First-principles data

HSE06 hybrid DFT gives 2 H at a regular As–As bond near the interface of Al2O3 on In0.5Ga0.5As(001) with an As-terminated surface (1.2 Å into the In0.5Ga0.5As from interface 2, the lower As-terminated (001) face of In0.5Ga0.5As against Al2O3) (remark: one site in one model; one charge is only metastable; the passivant doesn't stay bonded at the defect; includes a wider rearrangement of the stack; its depth differs with its charge; this method missed its lab check) a transition level above valence band of In0.5Ga0.5As (+2/+1) of -0.33 eV and a transition level above valence band of In0.5Ga0.5As (+2/0) of -0.43 eV.